r2SCAN meta-GGA predicts that RuCr3V3Mn (space group Pmmm, #47) (remark: doubtful: the cell and its end members may not have kept one structure) has an enthalpy of mixing ΔH_mix from the Pmmm end members V4Cr3Ru and Mn4Cr3Ru of 80.46 meV atom⁻¹.